Relaxed structures from a DFT study of Ag on Zn's site next to Al on Zn's site in ZnS (F-43m)

They can include metastable forms and reference structures, such as a clean host or a free molecule. Learned potentials proposed many of the starting structures, and made any amorphous part.

A periodic cell (AgAlS128Zn126), relaxed in DD-r2SCAN (18.4% exact exchange):
256
Lattice="-10.7866 10.7866 10.7866 10.7866 -10.7866 10.7866 10.7866 10.7866 -10.7866" pbc="T T T"
Zn 10.785 8.096 -8.09
Zn 8.099 10.787 -8.1
S 6.767 9.433 -6.767
Zn 5.395 5.4 -5.395
Zn 16.177 5.393 -5.395
Zn 8.086 8.087 -5.396
Zn 5.399 10.764 -5.4
Zn 10.779 10.786 -5.392
Zn 8.083 13.478 -5.389
Zn 5.388 16.172 -5.389
S 4.13 9.345 -4.131
S 4.043 4.054 -4.043
S 6.769 6.713 -4.048
S 12.134 6.738 -4.047
S 9.434 9.437 -4.046
S 6.739 12.136 -4.049
S 4.047 14.826 -4.047
Zn 5.389 2.705 -2.696
Zn 10.792 2.691 -2.688
Zn 2.694 5.408 -2.695
Zn 8.103 5.383 -2.694
Zn 13.481 5.391 -2.696
Zn 5.408 8.085 -2.721
Zn 10.78 8.089 -2.701
Ag 2.7 10.787 -2.7
Zn 8.077 10.787 -2.699
Zn 5.406 13.49 -2.68
Zn 2.704 16.171 -2.704
S 4.042 1.35 -1.352
S 12.13 9.44 -1.352
S 9.437 1.347 -1.345
S 14.83 1.347 -1.344
S 1.349 4.047 -1.349
S 6.737 4.049 -1.348
S 12.138 4.044 -1.345
S 17.519 4.037 -1.348
S 9.441 6.74 -1.347
S 4.036 6.759 -1.345
S 6.743 9.434 -1.346
S 9.434 12.136 -1.35
S 4.141 12.217 -1.256
S 1.342 14.834 -1.343
S 4.044 17.522 -1.347
S 1.214 9.377 -1.215
Zn 10.788 0.001 0.007
Zn 16.178 -0.001 0.007
Zn 2.697 2.698 -0.001
Zn 8.085 2.7 -0.001
Zn 13.485 2.697 0.008
Zn 18.873 2.691 -0.001
Zn -0.003 5.378 0.003
Zn 5.385 5.404 -0.005
Zn 10.786 5.395 0
Zn 2.698 8.071 0.039
Zn 8.089 8.093 -0.004
Al -0.016 10.759 0.016
Zn 5.424 10.811 0.007
Zn 10.779 10.788 -0.002
Zn 2.74 13.51 -0.027
Zn 0.004 16.193 -0.005
Zn 5.395 16.173 0.003
S 4.042 -1.349 1.348
S 1.351 1.349 1.348
S 6.729 1.349 1.336
S 17.529 1.35 1.348
S 4.046 4.045 1.347
S 9.434 4.049 1.342
S 14.837 4.05 1.349
S 6.741 6.742 1.347
S 12.134 6.75 1.341
S 4.057 9.438 1.346
S -1.348 9.474 1.348
S 1.305 12.094 1.31
S -1.347 14.836 1.346
S -1.339 20.228 1.339
S 14.832 -1.35 1.352
S 12.136 1.349 1.352
S -1.352 4.038 1.351
S 1.344 6.712 1.371
S 9.441 9.435 1.351
S 6.775 12.14 1.379
S 4.036 14.848 1.377
S 1.347 17.533 1.35
Zn 5.39 -2.697 2.697
Zn 10.79 -2.693 2.697
Zn 16.183 -2.699 2.7
Zn 2.698 0.001 2.699
Zn 8.075 -0.002 2.677
Zn 13.485 0.001 2.71
Zn 0.001 2.691 2.7
Zn 5.393 2.696 2.695
Zn 10.784 2.702 2.694
Zn 16.176 2.691 2.703
Zn -2.698 5.385 2.698
Zn 2.704 5.374 2.713
Zn 8.088 5.394 2.694
Zn 13.483 5.405 2.686
Zn 0.026 8.068 2.713
Zn 5.4 8.088 2.698
Zn 10.785 8.087 2.699
Zn -2.731 10.821 2.731
Zn 2.714 10.754 2.699
Zn 8.109 10.785 2.712
Zn -0.027 13.493 2.707
Zn 5.403 13.486 2.691
Zn -2.702 16.188 2.701
Zn 2.693 16.197 2.707
S 9.439 -4.045 4.045
S 12.132 -1.353 4.043
S 1.347 -1.345 4.047
S 6.739 -1.348 4.043
S -1.348 1.35 4.044
S 4.049 1.348 4.05
S 14.835 1.349 4.047
S 9.407 1.353 4.011
S -4.045 4.047 4.044
S 6.737 4.047 4.044
S 12.13 4.07 4.02
S 4.046 6.741 4.047
S 9.433 6.742 4.047
S -1.353 6.75 4.039
S -4.047 9.439 4.046
S 1.346 9.44 4.049
S 6.743 9.438 4.048
S 12.135 9.435 4.048
S 4.033 12.135 4.029
S -4.043 14.826 4.042
S 1.346 14.819 4.034
S -1.341 17.524 4.041
S 4.042 -4.037 4.055
S 1.347 4.037 4.054
S -1.349 12.135 4.056
Zn 10.791 -5.383 5.401
Zn 2.692 -2.69 5.398
Zn 8.088 -2.699 5.386
Zn 13.507 -2.702 5.378
Zn 5.401 0.001 5.396
Zn 10.779 0.025 5.362
Zn 2.697 2.69 5.401
Zn 8.095 2.699 5.384
Zn 13.466 2.704 5.38
Zn 0 5.393 5.393
Zn 5.394 5.393 5.395
Zn 10.783 5.386 5.391
Zn -2.699 8.091 5.402
Zn 2.703 8.085 5.399
Zn 8.089 8.09 5.396
Zn 13.481 8.083 5.395
Zn -5.4 10.789 5.4
Zn 0.001 10.785 5.409
Zn 5.39 10.788 5.386
Zn -2.704 13.491 5.406
Zn 2.696 13.48 5.393
Zn 0 16.176 5.391
S 12.043 1.43 6.645
S 9.439 -6.742 6.74
S 6.74 -4.045 6.74
S 4.046 -1.344 6.744
S 9.441 -1.348 6.729
S 1.344 1.347 6.743
S -1.349 4.05 6.736
S 4.048 4.043 6.745
S -4.045 6.743 6.739
S 1.348 6.743 6.741
S 6.732 6.75 6.744
S 12.133 6.736 6.742
S -6.742 9.434 6.742
S -1.349 9.439 6.746
S 4.042 9.443 6.74
S 9.438 9.438 6.744
S -4.048 12.135 6.745
S 1.352 12.133 6.744
S 6.736 12.135 6.737
S -1.336 14.821 6.744
S 4.041 14.829 6.738
S 12.131 -4.028 6.75
S 6.757 1.348 6.753
S 9.409 4.061 6.75
Zn 10.814 2.724 8.047
Zn 10.787 -8.089 8.089
Zn 8.073 -5.413 8.083
Zn 5.387 -2.702 8.084
Zn 10.747 -2.715 8.089
Zn 2.689 -0.001 8.088
Zn 8.087 -0.032 8.072
Zn -0.009 2.697 8.088
Zn 5.393 2.693 8.091
Zn -2.686 5.405 8.09
Zn 2.696 5.391 8.092
Zn 8.079 5.411 8.093
Zn -5.395 8.083 8.092
Zn 0.006 8.094 8.095
Zn 5.388 8.097 8.094
Zn 10.789 8.089 8.087
Zn -8.088 10.786 8.088
Zn -2.7 10.788 8.097
Zn 2.698 10.786 8.097
Zn 8.087 10.788 8.088
Zn 5.386 13.477 8.089
S 9.415 -4.074 9.443
S 4.045 -4.044 9.438
S 6.738 -1.347 9.44
S 4.042 1.346 9.434
S 1.344 4.044 9.435
S 6.752 4.032 9.44
S -4.02 4.07 9.443
S 4.047 6.738 9.439
S 9.436 6.747 9.439
S -1.341 6.75 9.438
S -9.435 9.437 9.434
S -4.049 9.435 9.438
S 1.352 9.44 9.443
S 6.739 9.442 9.439
S 9.477 1.308 9.482
Zn 5.393 -5.393 10.787
Zn 2.691 -2.692 10.78
Zn 8.073 -2.718 10.76
Zn 5.378 -0.001 10.786
Zn -2.695 2.702 10.789
Zn 2.687 2.691 10.781
Zn 8.079 2.706 10.813
Zn -0.001 5.395 10.786
Zn 5.395 5.389 10.787
Zn -8.088 8.089 10.784
Zn -2.699 8.087 10.787
Zn 2.7 8.089 10.793
Zn 8.09 8.096 10.787
Zn -10.78 10.789 10.78
Zn -5.401 10.785 10.78
S 6.747 -4.036 12.139
S 4.041 -1.347 12.135
S 1.344 1.347 12.136
S 6.73 1.349 12.135
S -1.343 4.049 12.139
S 4.043 4.034 12.122
S -4.047 6.742 12.139
S 1.347 6.74 12.132
S 6.745 6.738 12.128
S -1.352 9.435 12.132
Zn 5.385 -2.695 13.485
Zn 2.689 0.001 13.486
Zn 0 2.7 13.488
Zn 5.38 2.704 13.49
Zn -2.695 5.394 13.484
Zn 2.694 5.383 13.47
S 4.048 -4.044 14.831
S -1.337 1.349 14.844
S 4.041 1.349 14.834
S -4.045 4.047 14.836
S 1.347 4.049 14.835
S 4.048 6.713 14.803
Zn 0.006 -0.002 16.188
Zn -2.695 2.696 16.179
Zn 2.695 2.705 16.184
S 1.352 1.35 17.531
S -1.348 1.349 20.222

A periodic cell (AgAlS128Zn126, charge +1, net moment 1 μB), relaxed in r2SCAN:
256
Lattice="-10.7804 10.7804 10.7804 10.7804 -10.7804 10.7804 10.7804 10.7804 -10.7804" pbc="T T T"
Zn 8.104 10.786 -8.105
S 6.765 9.429 -6.765
Zn 5.385 5.403 -5.386
Zn 10.78 5.388 -5.389
Zn 16.165 5.388 -5.389
Zn 8.093 8.089 -5.393
Zn 5.429 10.791 -5.43
Zn 5.386 16.155 -5.386
S 4.117 9.412 -4.118
S 6.753 12.129 -4.051
S 9.431 4.048 -4.039
S 4.038 4.06 -4.038
S 6.74 6.747 -4.042
S 12.129 6.735 -4.046
S 9.437 9.433 -4.045
S 4.042 14.795 -4.042
Zn 5.382 2.705 -2.693
Zn 10.776 2.697 -2.687
Zn 2.691 5.408 -2.691
Zn 8.085 5.397 -2.69
Zn 13.474 5.389 -2.694
Zn 5.402 8.107 -2.689
Zn 10.783 8.086 -2.698
Zn 8.096 10.783 -2.695
Ag 2.708 10.874 -2.708
Zn 5.427 13.479 -2.691
Zn 2.704 16.156 -2.704
S 4.036 1.352 -1.353
S 6.726 4.058 -1.35
S 1.351 14.794 -1.351
S 14.823 1.347 -1.347
S 9.424 1.351 -1.348
S 12.128 4.043 -1.348
S 17.513 4.039 -1.347
S 1.348 4.053 -1.349
S 9.437 6.74 -1.349
S 4.027 6.774 -1.346
S 6.756 9.434 -1.337
S 4.039 17.502 -1.347
S 1.228 9.413 -1.229
S 4.181 12.167 -1.244
Zn 10.774 0.001 -0.003
Zn 2.694 2.699 -0.003
Zn 8.073 2.703 -0.007
Zn 13.476 2.696 -0.001
Zn -0.004 5.379 0.004
Zn 5.38 5.409 -0.003
Zn 10.781 5.391 -0.002
Zn 2.693 8.079 0.048
Zn 8.101 8.083 0.009
Zn 13.47 8.087 -0.002
Al -0.035 10.758 0.035
Zn 2.726 13.472 -0.02
Zn 0.007 16.168 -0.008
Zn 5.391 16.161 0.002
Zn 2.696 18.861 -0.005
Zn 5.466 10.776 0.063
S 1.351 1.349 1.343
S 12.124 1.349 1.342
S 17.524 1.347 1.34
S 6.716 1.353 1.327
S -1.349 4.039 1.349
S 9.424 4.048 1.337
S 14.826 4.046 1.343
S 4.04 4.052 1.342
S 6.738 6.742 1.348
S 12.127 6.74 1.344
S 1.305 12.086 1.323
S -1.348 14.825 1.348
S 1.348 17.509 1.343
S -1.336 20.21 1.336
S 1.34 6.723 1.366
S 4.056 9.432 1.359
S 9.443 9.43 1.358
S -1.358 9.463 1.358
S 6.788 12.136 1.395
S 4.037 14.812 1.361
Zn 2.697 0.001 2.692
Zn 8.051 -0.007 2.66
Zn 13.475 0.003 2.685
Zn 0.006 2.693 2.693
Zn 5.384 2.698 2.688
Zn 10.771 2.699 2.679
Zn 16.177 2.697 2.683
Zn -2.696 5.383 2.695
Zn 2.701 5.378 2.711
Zn 8.083 5.39 2.694
Zn 13.477 5.396 2.684
Zn 0.022 8.064 2.723
Zn 5.403 8.077 2.712
Zn 10.785 8.079 2.704
Zn 2.714 10.746 2.719
Zn -2.74 10.817 2.74
Zn 8.121 10.774 2.729
Zn -0.035 13.49 2.719
Zn 5.404 13.474 2.704
Zn -2.702 16.18 2.701
Zn 2.691 16.174 2.698
Zn 0.004 18.866 2.69
S 9.432 -4.039 4.042
S 14.823 -4.034 4.04
S 1.349 -1.349 4.038
S 6.727 -1.349 4.036
S 12.117 -1.346 4.024
S -1.34 1.347 4.037
S 4.044 1.349 4.042
S 14.831 1.348 4.027
S 9.385 1.355 3.992
S -4.041 4.04 4.041
S 1.347 4.04 4.048
S 6.73 4.045 4.04
S 12.119 4.054 4.019
S -1.355 6.744 4.042
S 4.042 6.738 4.049
S 9.431 6.731 4.048
S 14.823 6.729 4.047
S 4.033 12.128 4.037
S -4.047 14.83 4.047
S 1.345 14.81 4.036
S -1.342 17.516 4.04
S 4.038 17.514 4.043
S -4.05 9.43 4.05
S 1.341 9.435 4.055
S 6.744 9.431 4.053
S 12.13 9.427 4.051
S -1.356 12.131 4.06
Zn 10.718 -0.005 5.314
Zn 10.783 -5.372 5.4
Zn 2.692 -2.694 5.389
Zn 8.068 -2.703 5.377
Zn 13.469 -2.674 5.378
Zn 0.003 -0.001 5.386
Zn 5.388 0 5.388
Zn -2.684 2.697 5.383
Zn 2.695 2.691 5.393
Zn 8.076 2.694 5.377
Zn 13.472 2.699 5.353
Zn 0.002 5.392 5.39
Zn 5.389 5.388 5.395
Zn 10.779 5.381 5.39
Zn -2.702 8.083 5.403
Zn 2.701 8.08 5.403
Zn 8.09 8.081 5.399
Zn 13.474 8.075 5.395
Zn -5.402 10.782 5.401
Zn -0.007 10.78 5.413
Zn 5.393 10.78 5.392
Zn -2.71 13.488 5.409
Zn 2.692 13.471 5.399
S 12.024 1.387 6.599
S 9.438 -6.729 6.74
S 6.731 -4.042 6.738
S 4.04 -1.345 6.737
S 9.421 -1.348 6.724
S 1.346 1.347 6.737
S 6.743 1.347 6.747
S -1.344 4.046 6.735
S 4.043 4.04 6.741
S 9.42 4.032 6.743
S -4.048 6.729 6.738
S 1.346 6.739 6.74
S 6.737 6.734 6.742
S 12.127 6.722 6.741
S -6.741 9.425 6.74
S -1.355 9.431 6.745
S 4.043 9.436 6.74
S 9.437 9.429 6.743
S -4.051 12.131 6.743
S 1.344 12.129 6.744
S 6.738 12.13 6.736
S 4.039 14.82 6.737
S 12.126 -4.006 6.753
Zn 10.783 -8.081 8.086
Zn 8.07 -5.403 8.079
Zn 5.377 -2.7 8.079
Zn 10.732 -2.702 8.087
Zn 2.689 0 8.085
Zn 8.061 -0.035 8.066
Zn 0.001 2.696 8.084
Zn 5.381 2.691 8.088
Zn 10.8 2.692 8.055
Zn -2.684 5.396 8.083
Zn 2.694 5.389 8.087
Zn 8.082 5.393 8.089
Zn -5.395 8.075 8.087
Zn 0.001 8.087 8.09
Zn 5.391 8.087 8.088
Zn 10.786 8.08 8.084
Zn -8.085 10.779 8.085
Zn -2.705 10.781 8.092
Zn 2.695 10.78 8.091
Zn 8.088 10.781 8.083
Zn 5.387 13.471 8.085
S 9.414 -4.058 9.44
S 4.04 -4.042 9.434
S 1.346 -1.346 9.433
S 6.725 -1.346 9.439
S -1.342 1.349 9.436
S 4.036 1.348 9.436
S 1.347 4.043 9.433
S 6.744 4.029 9.435
S -4.019 4.054 9.441
S -1.344 6.74 9.434
S 4.046 6.735 9.431
S 9.437 6.729 9.432
S -9.43 9.428 9.429
S -4.052 9.427 9.43
S 1.347 9.434 9.434
S 6.742 9.432 9.431
S 9.457 1.306 9.475
Zn 8.088 -8.087 10.774
Zn 5.39 -5.389 10.778
Zn 8.057 -2.717 10.758
Zn 0.002 0.001 10.787
Zn 5.367 0 10.787
Zn -2.679 2.699 10.789
Zn 2.687 2.697 10.785
Zn 8.061 2.709 10.815
Zn 0.001 5.391 10.779
Zn 5.389 5.389 10.78
Zn -2.704 8.079 10.775
Zn 2.697 8.086 10.777
Zn 8.09 8.086 10.777
Zn -10.772 10.783 10.772
Zn -5.405 10.777 10.769
Zn 5.394 10.78 10.777
S 6.738 -4.036 12.135
S 4.036 -1.349 12.135
S 1.347 1.351 12.136
S 6.72 1.35 12.136
S -1.338 4.048 12.137
S 4.039 4.048 12.129
S -4.048 6.731 12.13
S 1.348 6.74 12.123
S 6.74 6.736 12.122
S -6.743 9.429 12.123
S -1.358 9.43 12.117
S 4.045 9.433 12.123
Zn 5.378 -2.698 13.482
Zn 2.688 0.001 13.485
Zn 0.007 2.703 13.488
Zn 5.371 2.708 13.49
Zn -2.695 5.39 13.477
Zn 2.689 5.397 13.475
Zn -5.399 8.081 13.47
Zn -0.009 8.083 13.46
Zn 5.393 8.089 13.468
S -1.327 1.353 14.845
S 4.037 1.351 14.831
S -4.04 4.045 14.831
S 1.35 4.058 14.834
Zn 0.012 -0.003 16.185
Zn -2.689 2.698 16.176
Zn 2.693 2.705 16.179
S 1.353 1.352 17.525
S -1.344 1.349 20.209

A periodic cell (AgAlS128Zn126), relaxed in r2SCAN:
256
Lattice="-10.7804 10.7804 10.7804 10.7804 -10.7804 10.7804 10.7804 10.7804 -10.7804" pbc="T T T"
Zn 10.779 8.091 -8.086
Zn 8.095 10.78 -8.095
S 6.763 9.427 -6.763
Zn 5.392 5.397 -5.392
Zn 16.168 5.39 -5.391
Zn 8.082 8.082 -5.393
Zn 5.396 10.757 -5.397
Zn 10.773 10.78 -5.389
Zn 8.078 13.47 -5.386
Zn 5.385 16.163 -5.385
S 4.126 9.342 -4.126
S 4.04 4.051 -4.041
S 6.765 6.71 -4.046
S 12.127 6.735 -4.045
S 9.429 9.432 -4.044
S 6.734 12.129 -4.046
S 4.044 14.817 -4.045
Zn 5.385 2.703 -2.694
Zn 10.786 2.69 -2.686
Zn 2.693 5.405 -2.693
Zn 8.098 5.38 -2.693
Zn 13.473 5.388 -2.695
Zn 5.405 8.08 -2.72
Zn 10.773 8.085 -2.699
Ag 2.697 10.781 -2.697
Zn 8.072 10.781 -2.697
Zn 5.404 13.483 -2.678
Zn 2.702 16.162 -2.703
S 4.039 1.35 -1.352
S 12.123 9.434 -1.352
S 9.432 1.347 -1.344
S 14.821 1.346 -1.343
S 1.348 4.044 -1.349
S 6.734 4.047 -1.347
S 12.131 4.042 -1.344
S 17.508 4.034 -1.347
S 9.435 6.736 -1.347
S 4.034 6.755 -1.345
S 6.739 9.429 -1.345
S 9.429 12.129 -1.349
S 4.137 12.208 -1.258
S 1.342 14.825 -1.343
S 4.042 17.512 -1.346
S 1.219 9.368 -1.22
Zn 10.782 0.001 0.007
Zn 16.169 -0.001 0.008
Zn 2.695 2.696 -0.001
Zn 8.08 2.698 -0.001
Zn 13.477 2.695 0.008
Zn 18.862 2.689 -0.001
Zn -0.004 5.375 0.003
Zn 5.382 5.401 -0.005
Zn 10.78 5.392 0
Zn 2.697 8.065 0.04
Zn 8.084 8.089 -0.004
Al -0.015 10.752 0.015
Zn 5.421 10.806 0.008
Zn 10.773 10.782 -0.002
Zn 2.74 13.504 -0.027
Zn 0.005 16.183 -0.005
Zn 5.393 16.165 0.003
S 4.04 -1.348 1.347
S 1.35 1.348 1.347
S 6.725 1.348 1.335
S 17.518 1.348 1.347
S 4.043 4.043 1.346
S 9.428 4.046 1.341
S 14.828 4.047 1.348
S 6.737 6.738 1.346
S 12.127 6.747 1.34
S 4.055 9.433 1.344
S 1.309 12.092 1.312
S -1.346 14.828 1.345
S 1.346 17.523 1.349
S -1.338 20.216 1.338
S 14.824 -1.349 1.351
S 12.129 1.348 1.352
S -1.351 4.035 1.351
S 1.343 6.707 1.371
S 9.435 9.43 1.35
S -1.351 9.465 1.35
S 6.771 12.133 1.378
S 4.035 14.841 1.376
Zn 5.388 -2.695 2.695
Zn 10.784 -2.691 2.696
Zn 16.173 -2.698 2.698
Zn 2.697 0.001 2.698
Zn 8.07 -0.001 2.676
Zn 13.477 0.001 2.708
Zn 0.001 2.689 2.698
Zn 5.39 2.695 2.693
Zn 10.777 2.701 2.693
Zn 16.166 2.689 2.702
Zn -2.697 5.381 2.697
Zn 2.702 5.37 2.713
Zn 8.084 5.391 2.693
Zn 13.475 5.402 2.684
Zn 0.026 8.062 2.713
Zn 5.397 8.083 2.696
Zn 10.779 8.083 2.697
Zn 2.714 10.748 2.698
Zn -2.73 10.815 2.73
Zn 8.104 10.779 2.71
Zn -0.027 13.486 2.706
Zn 5.4 13.478 2.69
Zn -2.7 16.178 2.7
Zn 2.692 16.189 2.706
S 9.434 -4.042 4.043
S 12.125 -1.352 4.041
S 1.346 -1.344 4.044
S 6.735 -1.347 4.041
S -1.348 1.348 4.042
S 4.047 1.347 4.047
S 14.826 1.349 4.046
S 9.402 1.353 4.009
S -4.043 4.044 4.042
S 6.733 4.045 4.042
S 12.123 4.068 4.017
S -1.352 6.745 4.038
S 4.044 6.737 4.044
S 9.428 6.739 4.044
S -4.045 9.433 4.045
S 1.345 9.434 4.047
S 6.739 9.433 4.045
S 12.128 9.43 4.046
S 4.032 12.128 4.027
S -4.04 14.818 4.04
S 1.346 14.811 4.032
S -1.341 17.515 4.039
S 4.04 -4.034 4.052
S 1.347 4.034 4.052
S -1.348 12.128 4.054
Zn 10.785 -5.38 5.398
Zn 2.691 -2.688 5.395
Zn 8.084 -2.697 5.383
Zn 13.5 -2.7 5.375
Zn 5.397 0.001 5.393
Zn 10.773 0.025 5.359
Zn 2.696 2.688 5.398
Zn 8.09 2.698 5.38
Zn 13.458 2.703 5.376
Zn 0 5.39 5.39
Zn 5.391 5.39 5.392
Zn 10.777 5.384 5.387
Zn -2.697 8.087 5.399
Zn 2.701 8.08 5.396
Zn 8.085 8.085 5.393
Zn 13.474 8.079 5.391
Zn -5.398 10.783 5.397
Zn 0.001 10.779 5.405
Zn 5.387 10.781 5.383
Zn -2.702 13.483 5.403
Zn 2.694 13.472 5.39
Zn -0.001 16.166 5.388
S 12.038 1.427 6.643
S 9.434 -6.738 6.737
S 6.736 -4.043 6.736
S 12.125 -4.026 6.746
S 4.044 -1.343 6.74
S 9.436 -1.347 6.725
S 1.343 1.346 6.739
S 6.753 1.347 6.748
S -1.349 4.047 6.733
S 4.045 4.04 6.741
S 9.404 4.06 6.745
S -4.042 6.739 6.735
S 1.347 6.739 6.737
S 6.728 6.746 6.74
S 12.126 6.732 6.738
S -6.738 9.428 6.738
S -1.348 9.434 6.742
S 4.04 9.438 6.736
S 9.433 9.432 6.74
S -4.046 12.129 6.741
S 1.351 12.126 6.74
S 6.733 12.128 6.733
S -1.335 14.813 6.74
S 4.039 14.821 6.735
Zn 10.807 2.723 8.04
Zn 10.781 -8.084 8.085
Zn 8.067 -5.411 8.078
Zn 5.384 -2.701 8.079
Zn 10.74 -2.716 8.083
Zn 2.687 -0.001 8.083
Zn 8.082 -0.033 8.066
Zn -0.009 2.695 8.084
Zn 5.39 2.691 8.086
Zn -2.684 5.402 8.086
Zn 2.694 5.388 8.087
Zn 8.074 5.408 8.088
Zn -5.392 8.079 8.087
Zn 0.007 8.09 8.091
Zn 5.385 8.092 8.089
Zn 10.783 8.084 8.083
Zn -8.084 10.78 8.083
Zn -2.698 10.782 8.092
Zn 2.697 10.779 8.093
Zn 8.083 10.781 8.083
Zn 5.382 13.468 8.084
S 9.409 -4.073 9.437
S 4.042 -4.042 9.433
S 6.733 -1.346 9.435
S 4.04 1.345 9.429
S 1.344 4.042 9.43
S 6.748 4.031 9.434
S -4.017 4.068 9.438
S -1.34 6.747 9.433
S 4.044 6.735 9.433
S 9.431 6.743 9.434
S -9.429 9.431 9.429
S -4.046 9.43 9.432
S 1.351 9.434 9.438
S 6.736 9.436 9.434
S 9.468 1.311 9.471
Zn 5.39 -5.391 10.78
Zn 2.689 -2.691 10.773
Zn 8.067 -2.718 10.754
Zn 5.375 -0.001 10.779
Zn -2.693 2.701 10.783
Zn 2.686 2.69 10.775
Zn 8.074 2.705 10.807
Zn 0 5.392 10.78
Zn 5.392 5.386 10.781
Zn -8.083 8.084 10.777
Zn -2.697 8.083 10.781
Zn 2.699 8.085 10.787
Zn 8.085 8.091 10.781
Zn -10.774 10.783 10.774
Zn -5.398 10.779 10.774
S 6.742 -4.035 12.132
S 4.038 -1.347 12.128
S 1.344 1.347 12.129
S 6.726 1.348 12.128
S -1.342 4.046 12.132
S 4.04 4.032 12.115
S -4.044 6.739 12.132
S 1.346 6.736 12.125
S 6.741 6.734 12.121
S -1.351 9.43 12.125
Zn 5.381 -2.694 13.477
Zn 2.688 0.001 13.478
Zn 0.001 2.698 13.481
Zn 5.377 2.703 13.482
Zn -2.693 5.391 13.477
Zn 2.692 5.38 13.463
S 4.045 -4.042 14.822
S -1.336 1.348 14.836
S 4.039 1.348 14.826
S -4.042 4.045 14.828
S 1.347 4.047 14.827
S 4.046 6.71 14.795
Zn 0.006 -0.002 16.178
Zn -2.693 2.695 16.17
Zn 2.694 2.703 16.175
S 1.351 1.35 17.521
S -1.348 1.348 20.21
